DFT results

Sr2MgNiIn6 (P-3m1); DFT-r2SCAN; electrons per atom (filled shells, Ni 3d): 9.0; band centre from the Fermi level (filled shells, Ni 3d): -1.81 eV; electrons per atom (filled shells, In 5s): 1.3; band centre from the Fermi level (filled shells, In 5s): -5.33 eV; electrons per atom (filled shells, In 5p): 2.4; band centre from the Fermi level (filled shells, In 5p): -2.43 eV
MgTiB4 (P6/mmm); DFT-r2SCAN; electrons per atom (filled shells, Ti 3d): 2.8; band centre from the Fermi level (filled shells, Ti 3d): -3.14 eV; electrons per atom (filled shells, B 2p): 2.8; band centre from the Fermi level (filled shells, B 2p): -4.61 eV
LaCuAs2 (I4/mmm); DFT-r2SCAN; electrons per atom (filled shells, La 5d): 2.1; electrons per atom (filled shells, La 4f): 0.2; band centre from the Fermi level (filled shells, La 4f): -1.62 eV; electrons per atom (filled shells, Cu 3d): 9.7; band centre from the Fermi level (filled shells, Cu 3d): -2.84 eV; electrons per atom (filled shells, As 4s): 1.6
Rb2U3O8(SeO3)2 (P-1); DFT-r2SCAN; electrons per atom (filled shells, Se 4p): 2.1; band centre from the valence band top (filled shells, Se 4p): -4.97 eV; electrons per atom (filled shells, O 2p): 4.6; band centre from the valence band top (filled shells, O 2p): -2.48 eV
K3Na4Si3(BF4)F18 (Imm2); DFT-r2SCAN; electrons per atom (filled shells, K 3p): 6.0; band centre from the valence band top (filled shells, K 3p): -9.21 eV; electrons per atom (filled shells, Si 3p): 0.6; band centre from the valence band top (filled shells, Si 3p): -3.99 eV; electrons per atom (filled shells, B 2p): 0.8; band centre from the valence band top (filled shells, B 2p): -4.72 eV
EuCu5Al7 (Imm2); DFT-r2SCAN; electrons per atom (filled shells, Eu 5d): 2.5; band centre from the Fermi level (filled shells, Eu 5d): -2.89 eV; electrons per atom (filled shells, Eu 4f): 6.7; band centre from the Fermi level (filled shells, Eu 4f): -0.43 eV; electrons per atom (filled shells, Cu 3d): 9.7; band centre from the Fermi level (filled shells, Cu 3d): -3.83 eV
Sr3Au2P4 (C2/m); DFT-r2SCAN; electrons per atom (filled shells, Au 5d): 9.6; band centre from the Fermi level (filled shells, Au 5d): -6.01 eV; electrons per atom (filled shells, P 3p): 4.1; band centre from the Fermi level (filled shells, P 3p): -4.18 eV
La4CoSnBi (Cmcm); DFT-r2SCAN; electrons per atom (filled shells, Bi 6p): 3.8; band centre from the Fermi level (filled shells, Bi 6p): -2.34 eV
C16H18Cl2N2Pd (P-1); r2SCAN+rVV10; electrons per atom (filled shells, N 2p): 3.4; band centre from the valence band top (filled shells, N 2p): -5.12 eV; electrons per atom (filled shells, H 1s): 0.7; band centre from the valence band top (filled shells, H 1s): -5.20 eV; electrons per atom (filled shells, Pd 4d): 8.7; band centre from the valence band top (filled shells, Pd 4d): -1.51 eV
BaPb2(BO3)2 (P-3); r2SCAN+rVV10; electrons per atom (filled shells, B 2p): 1.1; band centre from the valence band top (filled shells, B 2p): -4.01 eV; electrons per atom (filled shells, O 2p): 5.0; band centre from the valence band top (filled shells, O 2p): -2.49 eV
BiSn2S4 (R-3m); r2SCAN+rVV10; electrons per atom (filled shells, S 3p): 4.6; band centre from the Fermi level (filled shells, S 3p): -3.33 eV
ScNiGe2 (R-3m); DFT-r2SCAN; electrons per atom (filled shells, Ge 4p): 3.0; band centre from the Fermi level (filled shells, Ge 4p): -3.80 eV
ScSb2S4Br (C2/m); r2SCAN+rVV10; electrons per atom (filled shells, Br 4p): 5.5; band centre from the valence band top (filled shells, Br 4p): -2.75 eV
CeIn2PuSe4 (P2/m); r2SCAN+rVV10; electrons per atom (filled shells, Pu 6d): 2.0; electrons per atom (filled shells, Pu 5f): 5.3; band centre from the valence band top (filled shells, Pu 5f): -1.08 eV; electrons per atom (filled shells, Se 4p): 4.5; band centre from the valence band top (filled shells, Se 4p): -2.98 eV
CdCoPu2O8 (Cmmm); r2SCAN+U; electrons per atom (filled shells, Pu 5f): 4.7; band centre from the valence band top (filled shells, Pu 5f): -2.04 eV; electrons per atom (filled shells, O 2p): 4.6; band centre from the valence band top (filled shells, O 2p): -2.85 eV
C16H10CdN4O4S2 (P-1); r2SCAN+rVV10; electrons per atom (filled shells, Cd 4d): 10; band centre from the valence band top (filled shells, Cd 4d): -7.05 eV; electrons per atom (filled shells, C 2p): 2.6; band centre from the valence band top (filled shells, C 2p): -5.44 eV; electrons per atom (filled shells, O 2p): 4.8; band centre from the valence band top (filled shells, O 2p): -3.67 eV